Simulation summary

We ran r2SCAN+rVV10 on Sr2CaLaS4 (space group P2/m, No. 10) and found that its width of the hyperbolic region is 0.00 eV and its average interband ε₂ between 800 and 2500 nm is 0.58.

We ran r2SCAN+rVV10 on CdSnBi2 (space group I-42d, No. 122) and found that its number of electrons in occupied 4d states per Cd atom is 10, its DOS-weighted average of E − E_F over occupied Cd 4d states is -9.04 eV, its number of electrons in occupied 5s states per Sn atom is 1.5, its DOS-weighted average of E − E_F over occupied Sn 5s states is -7.59 eV, its number of electrons in occupied 5p states per Sn atom is 2.4 and its number of electrons in occupied 6s states per Bi atom is 1.8.

We ran r2SCAN shifted to the HSE06 gap on NaMgRhH6 (space group F-43m, No. 216) and found that its long-wavelength index of refraction is 2.03, its electronic part of the relative permittivity (ε_el) is 4.14, its refractive index n (λ = 589 nm) is 2.09, its Abbe value is 28, its direct-transition absorption onset at α = 1 × 10⁴ cm⁻¹ is 5.18 eV and its calculated energy difference ΔE (absorption onset minus band gap) is 1.19 eV.

We ran r2SCAN + spin-orbit coupling on Ca3SbP (space group Cmcm, No. 63) and found that its valence-band spin-splitting energy is 0.00 meV, its linear spin-splitting coefficient for holes is 0.00 eV Å, its conduction-band spin splitting Δ_c is 0.00 meV and its CB spin-splitting coefficient α is 0.00 eV Å.

When Cu(SO4)2 (space group C2/m, No. 12) is calculated with DFT-HSE06, the max abs(m) in Cu atomic spheres is 0.38 μ_B and the max abs(m) in O atomic spheres is 0.15 μ_B.

When RhPdZnAl (space group P4mm, No. 99) is calculated with DFT-r2SCAN, the width of the hyperbolic region is 0.00 eV and the average interband ε₂ between 800 and 2500 nm is 24.

We ran DFT-r2SCAN on Tb3Cu4Sn4 (space group Immm) and found that its imaginary dielectric function ε_2 (interband only) at 0.5 eV is 32, its imaginary dielectric function ε_2 (interband only) at 0.75 eV is 23, its imaginary dielectric function ε_2 (interband only) at 1 eV is 18, its imaginary dielectric function ε_2 (interband only) at 1.25 eV is 18, its imaginary dielectric function ε_2 (interband only) at 1.5 eV is 24 and its imaginary dielectric function ε_2 (interband only) at 2 eV is 16.

When ordered CdSnAs0.5P1.5 (space group C2, No. 5) is calculated with DFT-HSE06, the calculated E_g is 1.0 eV.